Simulation summary

formula & case & theory & remark & smallest-magnitude principal value of the ²⁹Si hyperfine tensor [MHz] & middle principal silicon-29 HFC value by magnitude [MHz] & ²⁹Si A-tensor eigenvalue of greatest magnitude [MHz] \\
\hline
4H-SiC & Si$_{C}$–O$_{i}$ center, 4H polytype, charge -1, spin 1/2, on the hexagonal site of C, about Cs symmetry, nucleus: Si with 4 C at 1.88 to 1.89 Å, 4.89 Å from the atom with the most spin & HSE06 & this charge is never the stable one; the isotropic part lacks core polarization & -23.7 & -24.3 & -30.6 \\